Compound, Case, Functional, Remark, Result
otherwise hydrogen-terminated Si(001) 2x1 surface with rebonded SB-type steps, "reaction PH2C(CH3)3(g) → PHC(CH3)3* + H* (dissociative adsorption) at two neighbouring rebonded atoms at a step's foot (bare Si and bare Si), 4.73 nm² cell", RPBE//r²SCAN+rVV10, not checked against measurements, "pre-reaction adsorption energy, negative when bound -0.75 eV; reaction energy from separated reactants to product -1.85 eV"
α-cristobalite SiO2(101) with a single-silanol surface concentration of 4.9 × 10¹⁴ cm⁻², "reaction O-H* + SiHCl3 → O-SiCl3* + H2 (first ligand exchange), 1.63 nm² cell", rev-vdW-DF2//r²SCAN+rVV10, not checked against measurements, "reactant E_ad (negative for exothermic adsorption) -0.40 eV; reaction energy after byproduct desorption, relative to the separated reactants -1.17 eV; reaction energy from isolated reactants to adsorbed products (before desorption) -1.22 eV; ΔE for desorption of the volatile product 0.05 eV"
Rh(111) clean surface, "reaction WCl5 → WCl4* + Cl* (dissociative adsorption), 0.99 nm² cell", rev-vdW-DF2//r²SCAN+rVV10, not checked against measurements; its electronic state is in doubt; r2SCAN+rVV10's magnetism here may be an artefact, "pre-reaction adsorption energy, negative when bound -3.93 eV; reaction energy from separated reactants to product -4.22 eV; best-site reaction energy, separated reactants to product (best of the sites found) -4.41 eV"
chlorine-covered germanium (111) surface, "reaction H2(g) + Cl* → H* + HCl(g) (exchange with a surface group; the two bonds swap partners) at a surface Ge atom, 1.25 nm² cell", HSE06-D3(BJ)//r²SCAN+rVV10 with a CCSD(T) cluster correction, not checked against measurements, "pre-reaction adsorption energy, negative when bound -0.04 eV; net reaction energy including product desorption, from separated reactants to separated products 0.47 eV; reaction energy from separated reactants to adsorbed products, before desorption 0.26 eV; energy cost of desorbing the gaseous product from the surface 0.21 eV"
amorphous Si3N4 with surface concentrations [F] = 4.3 nm⁻² and [NH] = 4.3 nm⁻², "etch step (*N)3SiF + HF(g) → (*N)2SiF2 + *NH (HF breaking the Si-N back bond), at the Si that starts bonded to F at 1.58, N at 1.73, N at 1.77 and N at 1.80 Å, whose 1.80 Å bond breaks, 1.16 nm² cell", r²SCAN+rVV10, "not checked against measurements; one patch of a glass that a learned potential made; one site of one small amorphous model; the surface is metastable, as it has a lower form", initial-state adsorption energy E_ad (negative for binding) -0.50 eV
"Si0.5Ge0.5(100)-(2×1), with one H on each dimer atom", "etch step H2O2(g) → H2O (near the surface, with no covalent bond to it) + O (on its neighbour Ge and the site's own Si), with the surface's Ge-Si parted (the first reaction of H2O2 near the Si-Ge dimer bond of (*Ge)2(*GeH)SiH), at a site where one Si atom starts bonded to H at 1.49, Ge at 2.38, Ge at 2.39, Ge at 2.44 Å, 1.22 nm² cell", HSE06-D3(BJ)//r²SCAN+rVV10 with a ωB97M-V cluster correction, not checked against measurements; one random arrangement of the alloy, binding energy of the reactant on the surface before reaction (negative if bound) -0.23 eV; reaction energy relative to the separated reactants -4.30 eV
HfF4 (100), "ligand transfer F* + HCl → Cl* + HF, which hands Cl to a top Hf atom (originally bonded to 6 F), 1.52 nm² cell", r²SCAN+rVV10, not checked against measurements, "binding energy of the reactant on the surface before reaction (negative if bound) -0.72 eV; reaction energy ΔE = E(separated products) − E(separated reactants) 0.24 eV; reaction energy from the separated reactants to the adsorbed products, before desorption -0.32 eV; desorption energy of the gaseous reaction product 0.56 eV"
bare InP(110), "reaction SiMe3(NMe2) → SiMe3* + NMe2* (dissociative adsorption), 1.47 nm² cell", HSE06-D3(BJ)//r²SCAN+rVV10, not checked against measurements, "pre-reaction adsorption energy, negative when bound -1.27 eV; reaction energy from separated reactants to product -0.83 eV"
"amorphous Si2N2O surface bearing 1.7 NH2 groups, 3.4 OH groups and 3.4 NH groups per square nanometer", "etch step (*NH)(*O)SiF2 + H2O(g) → (*O)SiF2(OH) + *NH2 (H2O breaking the Si-N back bond; once the site has reacted with 1 HF), at the Si that starts bonded to F at 1.58, F at 1.60, O at 1.62 and N at 1.68 Å, whose 1.68 Å bond breaks, 1.18 nm² cell", r²SCAN+rVV10, "not checked against measurements; one patch of a glass that a learned potential made; one site of one small amorphous model; the surface is metastable, as it has a lower form", initial-state adsorption energy E_ad (negative for binding) -0.63 eV; energy change on forming the product from the separated reactants at the most favourable site identified 0.55 eV